First-principles data

## cesium lead fluoride (CsPbF3) (No. 38)
HSE06 with spin-orbit coupling results
fraction of the CBM spin texture along a single axis (HSE06): 91 %
spin splitting at the bottom of the conduction band with the HSE06 hybrid functional: 387 meV
bandgap calculated using HSE06 with SOC: 3.47 eV
fraction of the valence-band-edge spin texture along a single axis (HSE06): 54 %
VB-edge spin splitting Δv from HSE06: 42 meV
HSE06 linear spin-splitting constant α_VBM: 0.52 eV Å